Calculated properties

Calculations on F trapped at a vacancy of C in Ta2C (space group P-3m1) (F next to 6 Ta) with DFT (r2SCAN) (remark: not checked against measurements) yield an E<sub>b</sub> of interstitial F to the vacancy (no ZPE, E<sub>b</sub> > 0 for attraction) of 1.02 eV and an interstitial F–vacancy binding energy including zero-point energy (positive = attractive) of 1.08 eV.
Calculations on the bound F–vacancy pair, with the vacancy on the Ir site, in IrSi (space group #62) (F next to 1 Si and 1 Ir) with r2SCAN+rVV10 on rescaled r2SCAN geometries (remark: not checked against measurements) yield an E<sub>b</sub> of interstitial F to the vacancy (no ZPE, E<sub>b</sub> > 0 for attraction) of 2.45 eV and a trapping energy of interstitial fluorine at the vacancy (positive if trapping is favourable, including r2SCAN zero-point energy) of 2.45 eV.
Calculations on the bound F–vacancy pair, with the vacancy on the Ta site, in TiTaN<sub>2</sub> (space group #141) (F next to 6 N and 2 Ta and 1 Ti, one Ti atom moved from its own site to a site of Ta) with PBEsol on rescaled r2SCAN geometries (remark: not checked against measurements; the real crystal is probably full of vacancies, unlike this ideal one; the lone vacancy reconstructs, with one Ti atom moved from its own site to a site of Ta) yield an E<sub>b</sub> of interstitial F to the vacancy (no ZPE, E<sub>b</sub> > 0 for attraction) of 2.08 eV and a trapping energy of interstitial fluorine at the vacancy (positive if trapping is favourable, including r2SCAN zero-point energy) of 2.08 eV.